Compound	Symmetry	Functional	Average volume per atom [Å3/atom]
Cs2Pt3Se4	Fmmm	HSEsol	29
Mn10C2N3	I41md	r2SCAN+rVV10	11
Li8Mn3Sn4O15	C2/m	r2SCAN+U	10
NbNi3P3	Pbam	r2SCAN+rVV10	13